{"compound": "amorphous SiO2 with 4.1 OH per nm²", "system": "etch step (*O)2SiF(OH) + HF(g) + H2O(g) → (*O)SiF2(OH) + *OH + H2O(g) (HF breaking the Si-O back bond, with H2O as the proton's relay), at a site where one Si atom starts bonded to F at 1.59, O at 1.59, O at 1.61, O at 1.63 Å, 1.45 nm² cell", "method": "ωB97M-V//r²SCAN+rVV10", "remark": "not checked against measurements; a better way to the gas may need less; one patch of a glass that a learned potential made; one site of one small amorphous model; the reference surface relaxed to a lower form; the surface is metastable, as it has a lower form", "desorption energy of the product molecule [eV]": 0.65}
{"compound": "Si(100)-(2×1), with one F on each dimer atom", "system": "etch step (*Si)2(*SiF)Si• + PF5(g) → (*Si)2(*SiF)SiF + PF4(g) (the dangling bond taking F from PF5), 1.18 nm² cell", "method": "RPBE//r²SCAN+rVV10", "remark": "not checked against measurements; includes a rearrangement after desorption; its electronic state is in doubt", "desorption energy of the product molecule [eV]": -1.45}